A neutral ruthenium monovacancy in GeLaPRu2 [I4mm, no. 107] (25-site supercell) was studied in DFT-PBEsol, where its N(E) within ~0.4 eV of E_F equals 0.497 states/eV per atom. HoNi4Au [F-43m] was studied in hybrid DFT (HSE06) (remark: doubtful: the cells may be in different spin or electronic states, so their differences needn't come from the stated change), where its N(E) within ~0.4 eV of E_F equals 0.832 states/eV per atom, its spin polarization near the Fermi level equals -80.79 % and its largest atomic spin magnetic moment equals 3.453 μB. Within DFT (r2SCAN), an arsenic atom occupying a silicon lattice site in Mg2Si2Y [P2/m, no. 10] (substituted fraction x = 1/12) is found to have a substitution energy of -0.7 eV. A neutral lithium monovacancy in cubic Li2S (48-site supercell, μ_S at the S-rich limit) was studied in DFT (LDA) (remark: doubtful: it includes the strain energy of another functional's geometry), where its ΔE_f equals 1.3 eV. A neutral Zn vacancy (site 2 of 4) in HfZr3Zn8 [P3m1] (36-atom cell, from the pure elements) was studied in PET-MAD-S 1.6 (machine-learned potential), where its ΔE_f equals 2.3 eV. A (100)-oriented surface of Cu2S3Si [Cmc21, no. 36] (5.4 Å slab) was studied in hybrid DFT (HSE06), where its ionization potential equals 6.0 eV. A (001)-oriented surface of NbO4V [I41/a, no. 88] (7.6 Å slab) was studied in hybrid DFT (HSE06), where its largest atomic spin magnetic moment equals 1.610 μB. Ag5CaMg [I-4m2, no. 119] was studied in DFT-PBEsol, where its volume equals 19 A^3/atom. Within PET-MAD-S 1.6 (machine-learned potential), the (010) surface of Al5As3Sb2 [Imm2] (10.4 Å film) is found to have a surface formation energy of 0.7 J/m^2. Within BEEF-vdW, AsB4Ga2Sb5 [Pmm2, no. 25] (remark: doubtful: it includes the strain energy of another functional's geometry) is found to have a formation energy per atom of 0.3 eV atom⁻¹. Within DFT (r2SCAN), a cadmium atom occupying an iron lattice site in cubic FeO3Sr (substituted fraction x = 1/7) is found to have a N(E) within ~0.4 eV of E_F of 0.104 states/eV per atom, a total spin moment m_s of the cell of 22 μB and a largest atomic spin magnetic moment of 3.013 μB. Within PBE0, AlGaPSb [Pm, no. 6] is found to have a theoretical largest gap near E_F of 1.739 eV and a theoretical HOMO-LUMO gap of 1.739 eV. Within PET-OMat-S (machine-learned potential), B18SbY8 [C2/c, no. 15] (well-separated dopants) is found to have a pair interaction energy E_int (negative values indicate attraction) of 0.101 eV. Mn4Ni6PdPt [C2/m, no. 12] was studied in MACE-MPA-0 (machine-learned potential), where its bulk modulus B equals 153 GPa. LiBa2AlS4 [P21/m] was studied in PET-OMat-S (machine-learned potential), where its formation energy per atom equals -1.7 eV atom⁻¹. Within vdW-DF-cx, a (110)-oriented surface of Hf2N5TiZr2 [I4mm, no. 107] (4.5 Å slab) is found to have a N(E) within ~0.2 eV of E_F of 0.485 states/eV per atom. Within DFT (r2SCAN), a (100)-oriented surface of CuPd2Sc [I4/mmm, no. 139] (6.0 Å slab) (remark: doubtful) is found to have a N(E) within ~0.2 eV of E_F of 0.432 states/eV per atom. Sc3Y4 [I4/mmm, no. 139] was studied in PET-OMAD-S (machine-learned potential), where its elastic tensor component C44 equals 30.74 GPa, its ν_H equals 0.268, its isotropic aggregate V_P equals 4.102 km s⁻¹, its transverse elastic wave velocity in the polycrystal equals 2.311 km s⁻¹ and its Θ_D (elastic) equals 253.3 K. Within HISS, a neutral arsenic monovacancy in AsPSc2 [R-3m, no. 166] (28-site supercell) is found to have a N(E) within ~0.4 eV of E_F of 0.151 states/eV per atom. Within DFT (r2SCAN), BaHO2V [P4/mmm, no. 123] is found to have a cell parameter a of 4.005 Å and a lattice constant c of 3.895 Å. Within r²SCAN+SOC, AlPbY4Zn4 [P4/m, no. 83] (remark: doubtful) is found to have a N(E) within ~0.4 eV of E_F of 0.593 states/eV per atom. Within DFT-PBEsol, the (010) surface of Sc2Se3 [Fddd] (5.4 Å film) is found to have an ionization potential of 5.5 eV. Within DFT-PBEsol, a (100) film of CePd2Si2 (about 8 Å thick, with Ca for the outermost Ce) (remark: doubtful) is found to have a N(E) within ~0.2 eV of E_F of 1.022 states/eV per atom, a spin polarization near the Fermi level of 16.74 % and a largest atomic spin magnetic moment of 0.161 μB. Within DFT (r2SCAN), a (001)-oriented surface of B2C2Mg [Pnnm, no. 58] (6.9 Å slab) is found to have a surface formation energy of 2.7 J/m^2.